Calculated properties

ordered Ga0.25Al0.75P (Pmm2), +1.5% biaxial strain in the (100) plane; GW (G0W0 from r2SCAN); calculated smallest direct gap 2.397 eV
CO2 (Pnma), at 1.5 GPa; r2SCAN meta-GGA; calculated band gap 7.34 eV
SnSr2H8 (C2/m), -2% biaxial strain in the (001) plane; HSE06 hybrid DFT; volume 14.3 Å³ per atom
Fe2MgCa3O9 (P-3m1); PET-OMat-S (machine-learned potential); volume 11.2 Å³ per atom